formula  space group  theory  calculated change of the functional's gap to the α-NaFeO2-type form [eV]  change of volume to the α-NaFeO2-type form [%]
copper mercury telluride CuHgTe$_2$  I$\bar{4}$2d  the relaxation of a second structure type (r2SCAN+rVV10)  0.00  -18.1
magnesium beryllium telluride MgBeTe$_2$  I$\bar{4}$2d  the relaxation of a second structure type (r2SCAN+rVV10)  -2.47  -17.7
chalcopyrite CdSnAs$_2$  -  the relaxation of a second structure type (r2SCAN)  0.00  -19.7